Simulation summary

r2SCAN+rVV10 gives the reaction H* + H* → H2(g) (recombinative desorption) at the two atoms of one dimer (Si-H and Si-H) on H-covered Si(001)-2×1, calculated in a cell of four dimers (1.18 nm² cell) (remark: this method missed its lab check on barriers) an activation energy of 2.68 eV and a reverse activation energy from the adsorbed products of 0.51 eV. ωB97M-V//r2SCAN+rVV10 with a CCSD(T) cluster correction predicts that the reaction O-SiCl3* + H2O → O-SiCl2(OH)* + HCl (co-reactant's ligand exchange; following O-H* + SiCl4 → O-SiCl3* + HCl; the grafted Si is bonded to one O of the surface) on amorphous SiO2 surface with an OH density of 4.1 nm⁻² (lateral cell area of 1.45 nm²) (remark: r2SCAN+rVV10 missed its lab check on barriers; a higher saddle may lie on the way; one patch of a glass that a learned potential made) has a barrier height referenced to the adsorbed state of 0.95 eV, an apparent activation energy (TS relative to the separated reactants) of 0.44 eV and a reverse activation energy from the adsorbed products of 0.93 eV.